Computed values

formula; symmetry; system; functional; remark; result
TaWSi4; P4/mmm; (101) slab, 12.0 Å thin film; r2SCAN+SOC; -; average DOS within approximately ±0.2 eV of the Fermi level 0.402 states/eV per atom
TiNbMo2N4; P-6m2; (11-20) slab, 7.1 Å thin film; r2SCAN+SOC; -; average DOS within approximately ±0.2 eV of the Fermi level 0.512 states/eV per atom
PdNi4; I4/m; -; DFT-r2SCAN; -; "average DOS within approximately ±0.2 eV of the Fermi level 1.259 states/eV per atom; near-EF spin polarization -76.26 %; largest local spin magnetic moment μ_spin 0.838 μ_B"
Co2GaGe2; P-3m1; (0001) slab, 14.1 Å thin film; DFT-r2SCAN; -; average DOS within approximately ±0.2 eV of the Fermi level 0.394 states/eV per atom
Cr2AlC; R3m; (11-20) slab, 8.4 Å thin film; DFT-r2SCAN; doubtful; "average DOS within approximately ±0.2 eV of the Fermi level 0.452 states/eV per atom; near-EF spin polarization 31.72 %; largest local spin magnetic moment μ_spin 2.589 μ_B"
HfRuPtSi2; I-4m2; (100) surface, 3.9 Å film; DFT (LDA); doubtful; average DOS within approximately ±0.2 eV of the Fermi level 0.413 states/eV per atom
Pd4In3Al; P4/mmm; -; DFT-HSE06; -; average DOS within approximately ±0.2 eV of the Fermi level 0.265 states/eV per atom
YNiSn; P-62m; (10-10) slab, 18.7 Å thin film; r2SCAN+rVV10; -; average DOS within approximately ±0.2 eV of the Fermi level 0.534 states/eV per atom
Pt3Cu; P4/mmm; (110) slab, 3.9 Å thin film; vdW-DF2; doubtful; average DOS within approximately ±0.2 eV of the Fermi level 1.694 states/eV per atom
HfZrTaS6; P312; 2D sheet, 2-layer; rVV10; -; average DOS within approximately ±0.2 eV of the Fermi level 0.436 states/eV per atom
MnFe2Ni3; P4/mmm; (101) slab, 7.2 Å thin film; DFT-PBEsol; doubtful; "average DOS within approximately ±0.2 eV of the Fermi level 1.018 states/eV per atom; near-EF spin polarization -23.98 %; largest local spin magnetic moment μ_spin 3.046 μ_B"
RhCo3Ni2; P3m1; (11-20) slab, 5.1 Å thin film; DFT-PBEsol; -; "average DOS within approximately ±0.2 eV of the Fermi level 1.450 states/eV per atom; near-EF spin polarization -66.10 %; largest local spin magnetic moment μ_spin 1.990 μ_B"
BaLaTe2; R-3m; (11-20) surface, 9.3 Å film; DFT-HSE06; -; average DOS within approximately ±0.2 eV of the Fermi level 0.434 states/eV per atom
BaSr2Pd2; Cmc21; -; DFT-r2SCAN; -; average DOS within approximately ±0.2 eV of the Fermi level 0.455 states/eV per atom
CuGaAl; P4/nmm; (101) slab, 9.9 Å thin film; GAM; -; average DOS within approximately ±0.2 eV of the Fermi level 0.452 states/eV per atom
ZnAl; P4/nmm; (100) slab, 9.8 Å thin film; DFT-HSE06; doubtful; average DOS within approximately ±0.2 eV of the Fermi level 0.256 states/eV per atom
MoRhPt; I4mm; (110) slab, 5.8 Å thin film; r2SCAN+SOC; -; average DOS within approximately ±0.2 eV of the Fermi level 1.134 states/eV per atom
BaCuZn2; R3m; (11-20) slab, 4.3 Å thin film; DFT-r2SCAN; -; average DOS within approximately ±0.2 eV of the Fermi level 0.852 states/eV per atom
WMo; P4/nmm; (100) surface, 4.4 Å film; r2SCAN+SOC; doubtful; average DOS within approximately ±0.2 eV of the Fermi level 0.869 states/eV per atom
Hf2RhAu3; P4mm; (110) slab, 7.4 Å thin film; r2SCAN+SOC; -; average DOS within approximately ±0.2 eV of the Fermi level 0.558 states/eV per atom
In2Au2Sn; P21/m; -; DFT-r2SCAN; -; average DOS within approximately ±0.2 eV of the Fermi level 0.317 states/eV per atom
ZrNiSi2; Cmcm; -; DFT-HSE06; -; average DOS within approximately ±0.2 eV of the Fermi level 0.166 states/eV per atom
Zr2AuAg; P4mm; (110) surface, 7.4 Å film; r2SCAN+SOC; -; average DOS within approximately ±0.2 eV of the Fermi level 0.800 states/eV per atom
LaPdGa2Si; Imm2; (100) slab, 6.3 Å thin film; DFT-r2SCAN; -; average DOS within approximately ±0.2 eV of the Fermi level 0.624 states/eV per atom